* trigonal Na₂Li₂Se₃S (space group P3m1, No. 156): SCAN (remark: doubtful: it includes the strain energy of another functional's geometry) energy of mixing ΔE_mix (reference states: NaLiS₂ and NaLiSe₂, both in space group P3m1) 13.94 meV atom⁻¹
* Na2Li2SeS3 (space group P3m1): PBE (remark: doubtful: the cell and its end members may not have kept one structure) energy of mixing ΔE_mix (reference states: NaLiS₂ and NaLiSe₂, both in space group P3m1) -2.063 meV atom⁻¹